First-principles data

We ran rev-vdW-DF2 on the band of the O-H stretch of weakly hydrogen-bonded OH bonded to Si (3 modes per cell) at the reacting site after the step O-H* + SiMe3Cl → O-SiMe2Cl* + CH4 on α-cristobalite SiO₂(101) surface with 4.9 single silanol groups per nm² (1.6 nm² supercell) (remark: such values missed their lab check in r2SCAN+rVV10; the product may have lower forms) and found that its harmonic wavenumber (intensity-weighted mean) is 3586 cm-1.
When the band of the N-C stretch of CH2 bonded to C and N (mixed with the N-C stretch of CH3 bonded to N; skeletal bend at Hf bonded to three N and Si; the higher in wavenumber of 2 such; 3 modes per cell) at the reacting site after the step Si-H* + Hf(NEtMe)4 → Si-Hf(NEtMe)3* + HNEtMe on Si(100)-(2×1):H with one H bonded to each Si of every dimer (1.2 nm² supercell) is calculated with r²SCAN+rVV10 (remark: the product may have lower forms), the harmonic wavenumber (intensity-weighted mean) is 1182 cm-1.